Simulation summary

formula & space group & case & method & remark & result \\
\hline
LiAuF$_{6}$(10-10) surface & No. 148 & 4.3 Å slab & GGA-PBEsol & - & electron affinity (EA) 7.5 eV \\
Na$_{3}$AgIn$_{2}$ & No. 227 & Ag-site Cd, sublattice concentration 1/4 & r²SCAN & - & energy of substitution 0.0 eV \\
ordered NiP$_{0.5}$As$_{0.5}$(11-20) surface & No. 187 & 7.0 Å slab & GGA-PBE & - & density of electronic states g(E) within roughly 0.2 eV on either side of the Fermi level 0.434 states/eV per atom \\
rock-salt HfC & - & - & GGA-PBEsol & - & density of electronic states g(E) within roughly 0.4 eV on either side of the Fermi level 0.136 states/eV per atom \\
ordered Ge$_{0.5}$Si$_{0.5}$N & No. 122 & - & GGA-PBE & - & mean atomic volume 12 Å3/atom \\
Ga$_{2}$LuAlO$_{6}$ & No. 146 & - & GGA-PBE & - & average electron effective mass 0.30 m_0 \\
Pb$_{2}$SnI$_{6}$ & No. 164 & neutral interstitial Cu, cell size N$_{atoms}$ = 36 & r²SCANh & - & computed largest eigenvalue gap in the neighborhood of the Fermi level 2.173 eV; computed electronic gap between occupied and empty levels 0.000 eV \\
Hg$_{3}$O$_{2}$Cl$_{2}$(001) surface & No. 14 & 9.6 Å slab & GGA-PBE & doubtful: the cells may differ in a second way, such as a distortion that only some of them made, so their differences needn't come from the stated change & average nearest-neighbor distance ⟨d$_{NN}$⟩ 2.148 Å; slab thickness between the outermost nuclei 12.71 Å; shortest interatomic contact 1.998 Å \\